MgAl$_{2}$Se$_{4}$ [#111] / LDA (remark: doubtful) / reciprocal of the direction-averaged inverse hole effective mass: 0.804 mₑ
B$_{3}$PAsSb [#156] / r2SCAN / reciprocal of the direction-averaged inverse hole effective mass: 0.236 mₑ